harmonic transition-state theory on rev-vdW-DF2 gives Al(CH2CHCH2)(CH3)* dissociation to Al(CH3)* + CH2CHCH2* on NiAl(100)-Al (remark: this method missed its lab check on barriers) a log10 of the rate constant of the forward reaction in s⁻¹ at 200 °C of 12.0, a log10 of the rate constant of the forward reaction in s⁻¹ at 300 °C of 12.1, a log10 of the rate constant of the forward reaction in s⁻¹ at 400 °C of 12.1 and a log10 of the reverse rate constant in s⁻¹ at 300 °C, per site at unit coverages of 2.5. DFT-PBEsol gives gadolinium- and fluorine-doped tetragonal Hf0.5Zr0.5O2 (space group P42/nmc) with Gd on 12.5% of the cation sites and F on 6.25% of the anion sites (fully relaxed Hf14Zr14Gd4O60F4 supercell, one special quasi-random structure) (remark: not checked against measurements; the tetragonal cell is distorted, and is tetragonal only on average; 4f levels left out) a computed E_gap (counting any defect levels) of 4.07 eV. r2SCAN ΔSCF predicts that a Ga atom (neighbours O at 1.85, 1.90 and 1.92 Å; H at 1.53 Å; nearest metal Zn at 2.90 Å; 1.53 Å from the defect) at an O vacancy holding two H (charge +2; as one H on metal and a hydroxyl; the missing O was bonded to 3 Ga; nearest metals Ga at 1.6 Å, Ga at 2.6 Å, Ga at 3.0 Å, Ga at 3.3 Å and Ga at 3.3 Å) in amorphous gallium-zinc oxide (5:1 Ga:Zn) (remark: not checked against measurements; a learned potential made the glass; without the cell's charged background, about 0.2 eV higher per unit of positive charge) has a Ga 2p chemical shift in binding energy, referenced to the average of all Ga sites in the defect-free film of 0.21 eV. DFT-r2SCAN gives an O atom (bonded to 3 In; 3.70 Å from the defect) at an O vacancy holding two H (charge +2; as one H on metal and a hydroxyl; the missing O was bonded to 4 In; nearest metals In at 2.1 Å, In at 2.3 Å, In at 2.3 Å, In at 2.7 Å and Zn at 3.7 Å) in amorphous indium-zinc oxide (2:1 In:Zn) (remark: not checked against measurements; a learned potential made the glass; without the cell's charged background, about 0.2 eV higher per unit of positive charge; with the core hole its sign may differ) an O 1s BE shift (initial state only) vs. mean O BE of the defect-free film of 0.11 eV and a change in the atom's initial-state O 1s binding energy on introducing the defect of 0.02 eV. rev-vdW-DF2//r2SCAN+rVV10 gives the reaction OH* → O* + H* (ligand's decomposition on a metal; following H2O → OH* + H) on clean Al(111) (surface supercell of 1.10 nm²) (remark: not checked against measurements) an energy of reaction of -0.54 eV and a reaction energy for forming the product at the most favourable site found of -0.90 eV. DFT-HSE06 gives a Mn atom occupying a Si lattice site (MnSi) in sinoite (N2OSi2) (charge -1, spin 2, about C1 symmetry, nucleus: Mn with 1 O at 1.81 Å and 3 N at 1.87 to 1.96 Å, part of the defect and with the most spin) (remark: not checked against measurements) a ⁵⁵Mn quadrupole coupling constant CQ of -33.0 MHz and a nuclear quadrupole coupling asymmetry η of 0.83. DFT-r2SCAN gives an O atom (bonded to 2 In and 1 Ga; 2.51 Å from the defect) at interstitial H (charge -1; as a hydroxyl; nearest metals In at 2.5 Å, Ga at 2.7 Å, In at 2.8 Å, In at 2.8 Å and In at 3.1 Å) in amorphous indium-gallium oxide (3:1 In:Ga) (remark: not checked against measurements; a learned potential made the glass; metals trap two of the electrons, and in HSE06 such forms are almost never as stable as charge +1; without the cell's charged background, about 0.2 eV higher per unit of positive charge; with the core hole its sign may differ) an O 1s BE shift (initial state only) vs. mean O BE of the defect-free film of -0.28 eV and a change in the atom's initial-state O 1s binding energy on introducing the defect of -0.15 eV. r2SCAN+rVV10 predicts that a 6-atom palladium cluster supported on bare β-Si3N4(0001) (most stable configuration found, no reaction with the surface) (remark: this method missed its lab check; a larger cell may hold a lower, longer shape; this method wrongly makes the bulk metal magnetic; the surface is metastable, as it has a lower form; the flat form isn't level) has a formation energy per atom with respect to bulk metal of 0.16 eV.